| formula | symmetry | system | functional | remark | highest-frequency Γ mode without LO–TO splitting [1/cm] |
|---|---|---|---|---|---|
| SrHgSn | P6<sub>3</sub>mc, no. 186 | under uniaxial strain of +2% in the [0001] direction | PET-MAD-S 1.6 (machine-learned potential) | without LO-TO splitting | 132 |